Relaxed structures from a DFT study of Cr at the coincidence interface of Cu(111) with Ru(0001)

They can include metastable forms and reference structures, such as a clean host or a free molecule. Learned potentials proposed many of the starting structures, and made any amorphous part.

A periodic cell (CrCu90Ru48, net moment 3.9 μB), relaxed in r2SCAN with the first 25 atoms held:
139
Lattice="8.8487 2.1895 0 -6.3205 6.5684 0 0 0 23.3596" pbc="T T T"
Ru 1.865 1.82 19.224
Ru -0.64 2.51 19.224
Ru 6.286 2.876 19.211
Ru 3.736 3.631 19.201
Ru 1.248 4.398 19.211
Ru -1.245 5.075 19.206
Ru 5.706 5.415 19.201
Ru -3.764 5.81 19.211
Ru 3.176 6.228 19.201
Ru -6.305 6.564 19.224
Ru 0.625 6.946 19.206
Ru -1.931 7.631 19.206
Cu 0.414 1.442 21.442
Cu 3.009 1.428 21.478
Cu 5.542 1.465 21.459
Cu 1.751 3.516 21.503
Cu -0.872 3.696 21.478
Cu 6.797 3.752 21.503
Cu 0.398 5.747 21.459
Cu -4.779 5.815 21.503
Cu -2.171 5.871 21.459
Cu 1.633 7.959 21.478
Cu 4.341 3.645 21.597
Cu -3.459 3.742 21.597
Cu 2.886 5.696 21.597
Cu 1.686 0.739 0.172
Cu -2.119 2.923 0.22
Cu 0.394 2.897 0.173
Cu 2.965 2.903 0.221
Cu 5.526 2.896 0.232
Cu 8.02 2.889 0.172
Cu -3.393 5.144 0.232
Cu -0.876 5.102 0.188
Cu 1.646 5.054 0.233
Cu -2.09 7.304 0.188
Cu 0.424 7.255 0.188
Cu 2.933 7.267 0.22
Cu 4.21 5.094 0.28
Cu -0.847 2.159 2.253
Cu 1.675 2.187 2.253
Cu 4.223 2.184 2.268
Cu 6.764 2.161 2.262
Cu -2.117 4.368 2.269
Cu 0.398 4.355 2.263
Cu 2.942 4.362 2.296
Cu 5.484 4.359 2.295
Cu 1.69 6.544 2.269
Cu -5.882 6.559 2.252
Cu -3.366 6.58 2.262
Cu -0.841 6.555 2.251
Cu 4.216 6.563 2.295
Cu 0.429 1.447 4.327
Cu 5.488 1.447 4.31
Cu 2.944 1.467 4.312
Cu -3.363 3.633 4.348
Cu -0.847 3.615 4.314
Cu 1.676 3.643 4.338
Cu 4.217 3.638 4.347
Cu 6.751 3.62 4.337
Cu -4.614 5.837 4.336
Cu -2.101 5.828 4.31
Cu 0.427 5.823 4.311
Cu 2.959 5.829 4.348
Cu 1.717 8.018 4.312
Cu -0.83 5.066 6.341
Cu -2.119 7.302 6.34
Cu 0.464 7.303 6.34
Cu 1.699 0.732 6.4
Cu -2.1 2.875 6.4
Cu 0.423 2.901 6.401
Cu 2.936 2.93 6.398
Cu 5.48 2.892 6.399
Cu 8.032 2.904 6.4
Cu -3.338 5.095 6.398
Cu 1.689 5.115 6.4
Cu 4.225 5.096 6.413
Cu 2.995 7.299 6.399
Cu 4.16 2.205 8.44
Cu 6.755 2.218 8.448
Cu -2.077 4.296 8.445
Cu -3.381 6.532 8.447
Cr -0.822 6.56 8.396
Cu 1.762 6.605 8.445
Cu -0.819 2.168 8.495
Cu 1.687 2.179 8.492
Cu 5.468 4.345 8.482
Cu 0.474 4.356 8.454
Cu 2.958 4.403 8.482
Cu 4.265 6.545 8.481
Cu -5.872 6.57 8.492
Cu 2.913 1.315 10.526
Cu 5.364 1.479 10.461
Cu -0.682 3.661 10.537
Cu -2.026 5.708 10.467
Cu 0.531 5.945 10.473
Cu 1.622 8.139 10.533
Cu 0.439 1.45 10.594
Cu -3.304 3.592 10.577
Cu 4.157 3.626 10.573
Cu 1.756 3.666 10.559
Cu 6.703 3.678 10.558
Cu -4.611 5.764 10.556
Cu 2.993 5.896 10.579
Ru 1.472 0.365 12.813
Ru 3.396 2.19 12.826
Ru 0.819 2.881 12.813
Ru 7.818 3.244 12.813
Ru -1.72 3.632 12.827
Ru 5.294 4 12.828
Ru 2.735 4.69 12.828
Ru 0.18 5.407 12.848
Ru 4.608 6.558 12.829
Ru 2.111 7.236 12.826
Ru -0.377 7.998 12.85
Ru -2.345 6.218 12.851
Ru 1.894 1.807 14.94
Ru -0.642 2.529 14.94
Ru 6.318 2.898 14.937
Ru 1.262 4.353 14.939
Ru -1.279 5.082 14.929
Ru -3.801 5.815 14.94
Ru 0.636 6.903 14.93
Ru -1.898 7.651 14.928
Ru 2.528 8.73 14.942
Ru 3.789 3.634 14.959
Ru 5.676 5.448 14.959
Ru 3.161 6.175 14.961
Ru 3.364 2.167 17.1
Ru 0.834 2.903 17.098
Ru 7.788 3.258 17.098
Ru -1.689 3.626 17.1
Ru 5.258 3.984 17.117
Ru 2.728 4.73 17.116
Ru 0.2 5.458 17.079
Ru -2.316 6.185 17.08
Ru 4.639 6.548 17.118
Ru -4.845 6.914 17.099
Ru 2.101 7.28 17.1
Ru -0.429 8 17.08

A slab (CrCu90Ru48, net moment 4 μB), relaxed in r2SCAN with the first 25 atoms held:
139
Lattice="8.8487 2.1895 0 -6.3205 6.5684 0 0 0 34.05" pbc="T T F"
Ru 1.866 1.82 12.896
Ru -0.639 2.51 12.896
Ru 6.286 2.876 12.884
Ru 3.737 3.631 12.874
Ru 1.248 4.398 12.884
Ru -1.245 5.075 12.879
Ru 5.706 5.415 12.874
Ru -3.764 5.81 12.884
Ru 3.176 6.228 12.874
Ru -6.305 6.564 12.896
Ru 0.625 6.947 12.879
Ru -1.93 7.631 12.879
Cu 0.414 1.442 15.114
Cu 5.542 1.466 15.132
Cu 0.399 5.747 15.132
Cu -2.17 5.871 15.132
Cu 3.009 1.429 15.15
Cu 1.751 3.516 15.176
Cu -0.872 3.696 15.15
Cu 6.798 3.752 15.176
Cu -4.779 5.815 15.176
Cu 1.633 7.959 15.15
Cu 4.342 3.646 15.269
Cu -3.458 3.742 15.269
Cu 2.887 5.697 15.269
Ru 3.357 2.174 6.508
Ru 0.827 2.9 6.508
Ru 7.784 3.263 6.508
Ru -1.699 3.627 6.508
Ru 5.254 3.995 6.51
Ru 2.727 4.726 6.51
Ru 0.198 5.454 6.505
Ru -2.33 6.186 6.505
Ru 4.624 6.55 6.51
Ru -4.857 6.918 6.508
Ru 2.098 7.28 6.508
Ru -0.433 8.01 6.505
Ru 1.885 1.807 8.613
Ru -0.643 2.535 8.613
Ru 6.309 2.902 8.607
Ru 3.78 3.632 8.605
Ru 1.255 4.361 8.606
Ru -1.275 5.088 8.599
Ru 5.677 5.453 8.605
Ru -3.803 5.819 8.606
Ru 3.152 6.186 8.604
Ru 0.624 6.917 8.599
Ru -1.909 7.646 8.599
Ru 2.519 8.741 8.612
Ru 3.361 2.171 10.775
Ru 0.832 2.907 10.78
Ru 7.784 3.262 10.781
Ru -1.691 3.63 10.775
Ru 5.254 3.989 10.788
Ru 2.728 4.734 10.787
Ru 0.201 5.462 10.753
Ru -2.318 6.185 10.753
Ru 4.636 6.55 10.787
Ru -4.848 6.915 10.78
Ru 2.1 7.283 10.775
Ru -0.433 8.005 10.754
Cu 1.681 0.73 17.211
Cu 0.393 2.889 17.212
Cu 8.015 2.883 17.213
Cu -0.877 5.096 17.229
Cu 0.42 7.249 17.229
Cu -2.093 7.296 17.23
Cu -2.122 2.916 17.258
Cu 2.962 2.894 17.258
Cu 5.521 2.888 17.271
Cu 1.644 5.047 17.269
Cu -3.394 5.137 17.269
Cu 4.206 5.086 17.315
Cu 2.93 7.259 17.256
Cu -0.856 2.154 19.299
Cu 1.669 2.171 19.298
Cu 4.214 2.168 19.318
Cu 6.75 2.151 19.312
Cu 0.392 4.344 19.307
Cu 2.934 4.349 19.332
Cu 5.475 4.348 19.335
Cu -2.124 4.359 19.315
Cu -5.9 6.541 19.296
Cu -0.851 6.543 19.303
Cu 1.676 6.532 19.314
Cu -3.38 6.567 19.307
Cu 4.209 6.552 19.329
Cu 0.407 1.42 21.361
Cu 2.934 1.438 21.377
Cu 5.469 1.427 21.38
Cu -3.379 3.618 21.389
Cu -0.86 3.613 21.372
Cu 1.666 3.617 21.376
Cu 4.201 3.617 21.392
Cu 6.733 3.613 21.384
Cu -4.645 5.813 21.377
Cu -2.126 5.815 21.367
Cu 0.407 5.805 21.372
Cu 2.945 5.809 21.378
Cu 1.678 7.991 21.377
Cu 1.67 0.696 23.438
Cu 0.404 2.869 23.427
Cu 5.463 2.885 23.45
Cu 7.989 2.877 23.441
Cu -3.388 5.079 23.441
Cu -0.871 5.083 23.426
Cu 1.682 5.082 23.43
Cu 4.207 5.077 23.45
Cu -2.127 7.273 23.44
Cu 0.406 7.256 23.448
Cu 2.938 7.267 23.442
Cu -2.114 2.887 23.453
Cu 2.926 2.892 23.453
Cu -0.873 2.118 25.513
Cu 1.692 2.126 25.511
Cu 6.718 2.144 25.507
Cu 4.195 2.159 25.508
Cu -2.157 4.33 25.512
Cu 2.965 4.343 25.515
Cu 5.469 4.335 25.511
Cu -5.908 6.536 25.501
Cu -3.385 6.52 25.5
Cu 4.187 6.532 25.504
Cu -0.879 6.555 25.509
Cu 1.677 6.561 25.511
Cr 0.403 4.338 25.56
Cu 0.407 1.426 27.548
Cu -4.651 5.797 27.546
Cu -2.117 5.79 27.546
Cu 2.924 5.795 27.549
Cu 2.943 1.407 27.553
Cu 5.461 1.425 27.559
Cu -3.403 3.604 27.556
Cu -0.881 3.595 27.621
Cu 1.689 3.594 27.621
Cu 4.204 3.603 27.563
Cu 6.718 3.603 27.562
Cu 0.406 5.822 27.619
Cu 1.673 8.001 27.553

A slab (CrCu90Ru48, net moment 4.3 μB), relaxed in r2SCAN with the first 25 atoms held:
139
Lattice="8.8487 2.1895 0 -6.3205 6.5684 0 0 0 34.05" pbc="T T F"
Ru 1.866 1.82 12.896
Ru -0.639 2.51 12.896
Ru 6.286 2.876 12.884
Ru 3.737 3.631 12.874
Ru 1.248 4.398 12.884
Ru -1.245 5.075 12.879
Ru 5.706 5.415 12.874
Ru -3.764 5.81 12.884
Ru 3.176 6.228 12.874
Ru -6.305 6.564 12.896
Ru 0.625 6.947 12.879
Ru -1.93 7.631 12.879
Cu 0.414 1.442 15.114
Cu 5.542 1.466 15.132
Cu 0.399 5.747 15.132
Cu -2.17 5.871 15.132
Cu 3.009 1.429 15.15
Cu 1.751 3.516 15.176
Cu -0.872 3.696 15.15
Cu 6.798 3.752 15.176
Cu -4.779 5.815 15.176
Cu 1.633 7.959 15.15
Cu 4.342 3.646 15.269
Cu -3.458 3.742 15.269
Cu 2.887 5.697 15.269
Ru 3.359 2.173 6.508
Ru 0.83 2.899 6.508
Ru 7.787 3.262 6.508
Ru -1.696 3.626 6.508
Ru 5.257 3.994 6.511
Ru 2.73 4.725 6.511
Ru 0.201 5.453 6.505
Ru -2.327 6.184 6.505
Ru 4.627 6.548 6.511
Ru -4.854 6.916 6.508
Ru 2.101 7.279 6.508
Ru -0.43 8.008 6.505
Ru 1.887 1.806 8.613
Ru -0.641 2.534 8.613
Ru 6.311 2.901 8.607
Ru 3.782 3.632 8.605
Ru 1.257 4.36 8.606
Ru -1.273 5.087 8.599
Ru 5.679 5.452 8.605
Ru -3.801 5.818 8.606
Ru 3.154 6.185 8.605
Ru 0.626 6.915 8.599
Ru -1.907 7.646 8.6
Ru 2.521 8.74 8.612
Ru 3.362 2.171 10.775
Ru 0.834 2.906 10.78
Ru 7.785 3.262 10.781
Ru -1.69 3.63 10.775
Ru 5.255 3.989 10.788
Ru 2.729 4.734 10.787
Ru 0.202 5.462 10.753
Ru -2.317 6.185 10.753
Ru 4.637 6.549 10.787
Ru -4.847 6.915 10.78
Ru 2.101 7.282 10.775
Ru -0.431 8.005 10.754
Cu 1.682 0.729 17.212
Cu 0.393 2.889 17.212
Cu 8.015 2.883 17.213
Cu -0.878 5.095 17.23
Cu 0.42 7.249 17.229
Cu -2.093 7.296 17.229
Cu -2.122 2.916 17.258
Cu 2.962 2.894 17.257
Cu 5.521 2.888 17.27
Cu 1.644 5.048 17.27
Cu -3.395 5.136 17.271
Cu 4.206 5.087 17.315
Cu 2.93 7.26 17.258
Cu -0.854 2.154 19.299
Cu 1.67 2.171 19.298
Cu 4.213 2.169 19.314
Cu 6.75 2.151 19.309
Cu 0.391 4.344 19.308
Cu 2.933 4.35 19.332
Cu 5.475 4.349 19.334
Cu -2.126 4.357 19.317
Cu -5.899 6.544 19.298
Cu -0.852 6.542 19.303
Cu 1.677 6.532 19.314
Cu -3.378 6.565 19.31
Cu 4.206 6.55 19.334
Cu 0.41 1.427 21.369
Cu 2.936 1.436 21.375
Cu 5.467 1.428 21.372
Cu -3.383 3.617 21.393
Cu -0.861 3.612 21.376
Cu 1.665 3.616 21.378
Cu 4.201 3.619 21.387
Cu 6.733 3.613 21.379
Cu -4.643 5.812 21.381
Cu -2.121 5.809 21.375
Cu 0.407 5.804 21.372
Cu 2.938 5.806 21.387
Cu 1.681 7.994 21.372
Cu 1.672 0.698 23.44
Cu 0.403 2.883 23.44
Cu 2.932 2.889 23.444
Cu 5.463 2.887 23.442
Cu 7.993 2.886 23.437
Cu -0.861 5.073 23.438
Cu 1.67 5.074 23.439
Cu -2.124 7.265 23.436
Cu 0.407 7.264 23.428
Cu 2.937 7.265 23.443
Cu -2.123 2.885 23.452
Cu -3.386 5.075 23.451
Cu 4.2 5.076 23.456
Cu 1.667 2.149 25.5
Cu 4.195 2.143 25.492
Cu 6.725 2.146 25.486
Cu -0.865 2.151 25.503
Cu -2.127 4.337 25.521
Cu 0.409 4.339 25.491
Cu 2.936 4.34 25.505
Cu 5.46 4.34 25.523
Cu -5.921 6.532 25.492
Cu -3.389 6.523 25.502
Cu -0.858 6.529 25.485
Cu 1.665 6.529 25.487
Cu 4.199 6.527 25.523
Cu 0.4 1.428 27.546
Cu 2.923 1.408 27.545
Cu 5.47 1.425 27.535
Cu -0.813 3.611 27.544
Cu 1.679 3.603 27.546
Cu 4.177 3.561 27.545
Cu 6.754 3.567 27.543
Cu -4.682 5.834 27.544
Cu -2.106 5.841 27.542
Cu 0.39 5.799 27.536
Cu 2.883 5.789 27.545
Cu 1.67 7.972 27.536
Cr -3.389 3.606 27.78

A slab (CrCu91Ru48, net moment 2.9 μB), relaxed in r2SCAN with the first 25 atoms held:
140
Lattice="8.8487 2.1895 0 -6.3205 6.5684 0 0 0 34.05" pbc="T T F"
Ru 1.866 1.82 12.896
Ru -0.639 2.51 12.896
Ru 6.286 2.876 12.884
Ru 3.737 3.631 12.874
Ru 1.248 4.398 12.884
Ru -1.245 5.075 12.879
Ru 5.706 5.415 12.874
Ru -3.764 5.81 12.884
Ru 3.176 6.228 12.874
Ru -6.305 6.564 12.896
Ru 0.625 6.947 12.879
Ru -1.93 7.631 12.879
Cu 0.414 1.442 15.114
Cu 5.542 1.466 15.132
Cu 0.399 5.747 15.132
Cu -2.17 5.871 15.132
Cu 3.009 1.429 15.15
Cu 1.751 3.516 15.176
Cu -0.872 3.696 15.15
Cu 6.798 3.752 15.176
Cu -4.779 5.815 15.176
Cu 1.633 7.959 15.15
Cu 4.342 3.646 15.269
Cu -3.458 3.742 15.269
Cu 2.887 5.697 15.269
Cr 2.523 8.741 4.475
Ru 3.358 2.168 6.507
Ru 0.829 2.904 6.502
Ru 7.75 3.3 6.476
Ru -1.701 3.623 6.506
Ru 5.26 3.998 6.509
Ru 2.724 4.728 6.51
Ru 0.205 5.453 6.503
Ru -2.33 6.19 6.504
Ru 4.628 6.546 6.505
Ru -4.805 6.929 6.473
Ru 2.084 7.23 6.476
Ru -0.437 8.009 6.5
Ru 1.886 1.811 8.62
Ru -0.641 2.537 8.62
Ru 6.306 2.901 8.614
Ru 3.78 3.632 8.606
Ru 1.256 4.363 8.603
Ru -1.275 5.087 8.599
Ru 5.679 5.452 8.601
Ru -3.801 5.817 8.612
Ru 3.155 6.185 8.612
Ru 0.622 6.916 8.605
Ru -1.91 7.646 8.597
Ru 2.52 8.74 8.608
Ru 3.363 2.171 10.773
Ru 0.833 2.906 10.785
Ru 7.785 3.262 10.776
Ru -1.692 3.631 10.773
Ru 5.254 3.99 10.785
Ru 2.728 4.733 10.785
Ru 0.201 5.461 10.75
Ru -2.317 6.185 10.751
Ru 4.636 6.551 10.792
Ru -4.848 6.915 10.775
Ru 2.1 7.283 10.77
Ru -0.432 8.005 10.757
Cu 1.682 0.73 17.213
Cu 0.393 2.89 17.213
Cu 8.016 2.883 17.212
Cu -0.878 5.096 17.23
Cu 0.42 7.249 17.229
Cu -2.094 7.296 17.229
Cu -2.122 2.917 17.258
Cu 2.962 2.894 17.258
Cu 5.521 2.888 17.27
Cu 1.644 5.048 17.27
Cu -3.395 5.136 17.271
Cu 4.206 5.087 17.315
Cu 2.929 7.26 17.257
Cu -0.855 2.155 19.299
Cu 1.67 2.171 19.299
Cu 4.213 2.169 19.316
Cu 6.75 2.151 19.31
Cu 0.392 4.345 19.309
Cu 5.475 4.348 19.333
Cu -2.125 4.358 19.316
Cu 2.933 4.35 19.332
Cu -5.899 6.545 19.299
Cu -0.852 6.543 19.304
Cu 1.676 6.533 19.315
Cu -3.378 6.565 19.31
Cu 4.205 6.551 19.333
Cu 0.409 1.428 21.369
Cu 2.936 1.435 21.375
Cu 5.468 1.428 21.375
Cu -3.383 3.618 21.387
Cu -0.86 3.613 21.375
Cu 1.666 3.617 21.378
Cu 4.201 3.618 21.386
Cu 6.733 3.612 21.379
Cu -4.645 5.813 21.379
Cu -2.12 5.81 21.375
Cu 0.406 5.805 21.375
Cu 2.937 5.807 21.387
Cu 1.679 7.994 21.375
Cu 1.67 0.699 23.44
Cu -2.122 2.885 23.444
Cu 0.404 2.885 23.44
Cu 2.932 2.888 23.444
Cu 5.463 2.886 23.443
Cu 7.992 2.885 23.44
Cu -3.386 5.077 23.444
Cu -0.86 5.075 23.439
Cu 1.668 5.076 23.443
Cu 4.198 5.076 23.448
Cu -2.122 7.267 23.439
Cu 0.407 7.265 23.439
Cu 2.935 7.266 23.444
Cu -0.861 2.148 25.499
Cu 1.666 2.149 25.499
Cu 4.195 2.149 25.499
Cu 6.724 2.149 25.498
Cu -2.125 4.338 25.499
Cu 0.402 4.338 25.498
Cu 2.93 4.339 25.502
Cu 5.46 4.338 25.502
Cu -5.917 6.529 25.5
Cu -3.389 6.529 25.498
Cu -0.861 6.528 25.497
Cu 1.667 6.528 25.499
Cu 4.196 6.528 25.502
Cu 0.403 1.416 27.542
Cu 2.931 1.417 27.541
Cu 5.46 1.416 27.54
Cu -3.389 3.606 27.543
Cu -0.861 3.606 27.541
Cu 1.666 3.606 27.542
Cu 4.195 3.606 27.543
Cu 6.724 3.605 27.543
Cu -4.653 5.796 27.542
Cu -2.125 5.796 27.54
Cu 0.403 5.795 27.54
Cu 2.931 5.796 27.543
Cu 1.667 7.985 27.541

A slab (CrCu91Ru48, net moment 3.5 μB), relaxed in r2SCAN with the first 25 atoms held:
140
Lattice="8.8487 2.1895 0 -6.3205 6.5684 0 0 0 34.05" pbc="T T F"
Ru 1.866 1.82 12.896
Ru -0.639 2.51 12.896
Ru 6.286 2.876 12.884
Ru 3.737 3.631 12.874
Ru 1.248 4.398 12.884
Ru -1.245 5.075 12.879
Ru 5.706 5.415 12.874
Ru -3.764 5.81 12.884
Ru 3.176 6.228 12.874
Ru -6.305 6.564 12.896
Ru 0.625 6.947 12.879
Ru -1.93 7.631 12.879
Cu 0.414 1.442 15.114
Cu 5.542 1.466 15.132
Cu 0.399 5.747 15.132
Cu -2.17 5.871 15.132
Cu 3.009 1.429 15.15
Cu 1.751 3.516 15.176
Cu -0.872 3.696 15.15
Cu 6.798 3.752 15.176
Cu -4.779 5.815 15.176
Cu 1.633 7.959 15.15
Cu 4.342 3.646 15.269
Cu -3.458 3.742 15.269
Cu 2.887 5.697 15.269
Cr 4.825 2.528 4.387
Ru 3.33 2.167 6.486
Ru 0.828 2.898 6.508
Ru 7.782 3.263 6.496
Ru -1.701 3.629 6.508
Ru 5.263 4.019 6.489
Ru 2.73 4.724 6.498
Ru 0.202 5.455 6.504
Ru -2.328 6.189 6.492
Ru 4.628 6.551 6.51
Ru -4.858 6.919 6.508
Ru 2.097 7.278 6.508
Ru -0.414 7.992 6.482
Ru 1.877 1.806 8.636
Ru -0.645 2.536 8.606
Ru 6.309 2.902 8.61
Ru 3.78 3.632 8.609
Ru 1.256 4.358 8.598
Ru -1.273 5.089 8.592
Ru 5.679 5.46 8.627
Ru -3.804 5.821 8.598
Ru 3.154 6.186 8.597
Ru 0.63 6.911 8.621
Ru -1.909 7.647 8.603
Ru 2.518 8.739 8.606
Ru -2.319 6.184 10.75
Ru -0.433 8.005 10.749
Ru 3.361 2.171 10.77
Ru 0.831 2.909 10.78
Ru 7.786 3.263 10.778
Ru -1.689 3.63 10.775
Ru 5.254 3.99 10.783
Ru 2.727 4.735 10.784
Ru 0.2 5.46 10.753
Ru 4.634 6.551 10.788
Ru -4.848 6.912 10.781
Ru 2.102 7.284 10.775
Cu 1.682 0.729 17.213
Cu 0.393 2.89 17.213
Cu 8.016 2.883 17.213
Cu -0.877 5.096 17.23
Cu 0.42 7.249 17.229
Cu -2.093 7.296 17.229
Cu -2.122 2.917 17.258
Cu 2.962 2.894 17.257
Cu 5.521 2.888 17.27
Cu 1.644 5.048 17.27
Cu -3.395 5.136 17.271
Cu 4.206 5.087 17.314
Cu 2.929 7.26 17.258
Cu -0.855 2.154 19.299
Cu 1.67 2.171 19.299
Cu 4.214 2.169 19.316
Cu 6.75 2.15 19.31
Cu 0.392 4.345 19.309
Cu 5.475 4.348 19.333
Cu -2.125 4.358 19.316
Cu 2.933 4.35 19.332
Cu -5.899 6.545 19.299
Cu -0.852 6.543 19.304
Cu 1.676 6.532 19.315
Cu -3.377 6.565 19.31
Cu 4.205 6.55 19.333
Cu 0.409 1.427 21.369
Cu 2.936 1.435 21.375
Cu 5.468 1.427 21.375
Cu -3.383 3.617 21.387
Cu -0.86 3.613 21.375
Cu 1.667 3.617 21.378
Cu 4.201 3.618 21.387
Cu 6.733 3.612 21.379
Cu -4.644 5.812 21.379
Cu -2.12 5.81 21.375
Cu 0.407 5.805 21.375
Cu 2.937 5.807 21.387
Cu 1.68 7.994 21.375
Cu 1.67 0.699 23.44
Cu -2.122 2.884 23.444
Cu 0.404 2.885 23.44
Cu 2.933 2.887 23.444
Cu 5.463 2.885 23.443
Cu 7.992 2.885 23.44
Cu -3.386 5.077 23.444
Cu -0.859 5.075 23.439
Cu 1.668 5.075 23.443
Cu 4.198 5.076 23.448
Cu -2.122 7.267 23.439
Cu 0.407 7.265 23.439
Cu 2.936 7.266 23.444
Cu -0.861 2.148 25.499
Cu 1.667 2.149 25.499
Cu 4.195 2.149 25.499
Cu 6.724 2.148 25.498
Cu -2.125 4.338 25.5
Cu 0.402 4.338 25.498
Cu 2.931 4.338 25.502
Cu 5.46 4.337 25.502
Cu -5.917 6.528 25.499
Cu -3.389 6.529 25.499
Cu -0.861 6.528 25.497
Cu 1.668 6.528 25.499
Cu 4.196 6.528 25.502
Cu 0.403 1.416 27.542
Cu 2.931 1.416 27.541
Cu 5.46 1.416 27.54
Cu -3.388 3.605 27.543
Cu -0.861 3.605 27.541
Cu 1.667 3.606 27.542
Cu 4.195 3.605 27.543
Cu 6.724 3.605 27.542
Cu -4.653 5.795 27.542
Cu -2.124 5.795 27.54
Cu 0.403 5.795 27.54
Cu 2.931 5.795 27.543
Cu 1.668 7.984 27.541

A slab (CrCu91Ru48, net moment 3.4 μB), relaxed in r2SCAN with the first 25 atoms held:
140
Lattice="8.8487 2.1895 0 -6.3205 6.5684 0 0 0 34.05" pbc="T T F"
Ru 1.866 1.82 12.896
Ru -0.639 2.51 12.896
Ru 6.286 2.876 12.884
Ru 3.737 3.631 12.874
Ru 1.248 4.398 12.884
Ru -1.245 5.075 12.879
Ru 5.706 5.415 12.874
Ru -3.764 5.81 12.884
Ru 3.176 6.228 12.874
Ru -6.305 6.564 12.896
Ru 0.625 6.947 12.879
Ru -1.93 7.631 12.879
Cu 0.414 1.442 15.114
Cu 5.542 1.466 15.132
Cu 0.399 5.747 15.132
Cu -2.17 5.871 15.132
Cu 3.009 1.429 15.15
Cu 1.751 3.516 15.176
Cu -0.872 3.696 15.15
Cu 6.798 3.752 15.176
Cu -4.779 5.815 15.176
Cu 1.633 7.959 15.15
Cu 4.342 3.646 15.269
Cu -3.458 3.742 15.269
Cu 2.887 5.697 15.269
Cr 0.409 1.436 4.391
Ru 3.354 2.174 6.496
Ru 0.834 2.927 6.484
Ru 7.758 3.256 6.485
Ru -1.696 3.625 6.495
Ru 5.254 3.992 6.51
Ru 2.724 4.729 6.51
Ru 0.201 5.455 6.504
Ru -2.332 6.183 6.505
Ru 4.627 6.551 6.51
Ru -4.837 6.899 6.485
Ru 2.099 7.284 6.495
Ru -0.435 8.013 6.505
Ru 1.884 1.808 8.617
Ru -0.644 2.535 8.617
Ru 6.3 2.901 8.63
Ru 3.777 3.634 8.598
Ru 1.257 4.369 8.629
Ru -1.273 5.088 8.592
Ru 5.677 5.451 8.597
Ru -3.799 5.813 8.629
Ru 3.153 6.188 8.597
Ru 0.622 6.919 8.591
Ru -1.911 7.645 8.592
Ru 2.519 8.741 8.617
Ru 3.362 2.171 10.772
Ru 0.832 2.907 10.775
Ru 7.784 3.262 10.776
Ru -1.693 3.631 10.772
Ru 5.253 3.991 10.789
Ru 2.73 4.734 10.787
Ru 0.198 5.464 10.753
Ru -2.317 6.186 10.753
Ru 4.634 6.548 10.788
Ru -4.848 6.915 10.775
Ru 2.099 7.281 10.772
Ru -0.433 8.003 10.754
Cu 1.682 0.73 17.213
Cu 0.393 2.89 17.213
Cu 8.016 2.883 17.213
Cu -0.877 5.096 17.23
Cu 0.42 7.249 17.229
Cu -2.093 7.296 17.229
Cu -2.121 2.917 17.258
Cu 2.962 2.894 17.257
Cu 5.521 2.888 17.27
Cu 1.644 5.048 17.27
Cu -3.395 5.136 17.271
Cu 4.207 5.087 17.315
Cu 2.93 7.26 17.258
Cu -0.854 2.155 19.299
Cu 1.67 2.171 19.299
Cu 4.214 2.169 19.315
Cu 6.751 2.151 19.31
Cu 0.393 4.345 19.309
Cu 5.476 4.348 19.333
Cu -2.124 4.358 19.316
Cu 2.933 4.35 19.332
Cu -5.899 6.545 19.299
Cu -0.851 6.543 19.304
Cu 1.677 6.533 19.315
Cu -3.377 6.565 19.31
Cu 4.206 6.551 19.333
Cu 0.41 1.428 21.369
Cu 2.937 1.435 21.375
Cu 5.469 1.428 21.375
Cu -3.382 3.617 21.387
Cu -0.86 3.613 21.375
Cu 1.667 3.617 21.378
Cu 4.202 3.618 21.387
Cu 6.734 3.612 21.379
Cu -4.644 5.813 21.379
Cu -2.119 5.81 21.375
Cu 0.407 5.805 21.375
Cu 2.938 5.807 21.387
Cu 1.68 7.994 21.375
Cu 1.671 0.699 23.44
Cu -2.121 2.885 23.444
Cu 0.405 2.885 23.44
Cu 2.933 2.888 23.444
Cu 5.464 2.886 23.443
Cu 7.993 2.885 23.44
Cu -3.385 5.077 23.443
Cu -0.858 5.075 23.439
Cu 1.669 5.076 23.443
Cu 4.199 5.076 23.448
Cu -2.121 7.267 23.439
Cu 0.408 7.265 23.439
Cu 2.936 7.266 23.444
Cu -0.86 2.148 25.499
Cu 1.667 2.149 25.499
Cu 4.196 2.149 25.499
Cu 6.725 2.149 25.498
Cu -2.124 4.338 25.499
Cu 0.403 4.338 25.498
Cu 2.932 4.339 25.502
Cu 5.461 4.338 25.502
Cu -5.916 6.528 25.499
Cu -3.388 6.529 25.498
Cu -0.86 6.528 25.496
Cu 1.668 6.528 25.499
Cu 4.197 6.528 25.502
Cu 0.404 1.416 27.542
Cu 2.932 1.417 27.54
Cu 5.461 1.416 27.54
Cu -3.388 3.606 27.543
Cu -0.86 3.606 27.541
Cu 1.668 3.606 27.542
Cu 4.196 3.606 27.543
Cu 6.725 3.605 27.542
Cu -4.652 5.796 27.542
Cu -2.124 5.795 27.54
Cu 0.404 5.795 27.54
Cu 2.932 5.796 27.543
Cu 1.668 7.985 27.541
